DFT results

Calculations on an O atom (bonded to 1 Ga and 2 Zn; 2.69 Å from the defect) at interstitial H (charge +1; as a hydroxyl; nearest metals Ga at 2.3 Å, Zn at 2.5 Å, In at 2.6 Å, Ga at 3.0 Å and In at 3.2 Å) in non-crystalline In–Ga–Zn oxide with [In]:[Ga]:[Zn] = 2:3:1 with r²SCAN (remark: not checked against measurements; a learned potential made the glass; without the cell's charged background, about 0.2 eV higher per unit of positive charge; with the core hole its sign may differ) yield an initial-state chemical shift of the O 1s binding energy from its mean in the defect-free film of -0.72 eV and an initial-state oxygen 1s core-electron binding energy minus that of the same atom without the defect of 0.10 eV.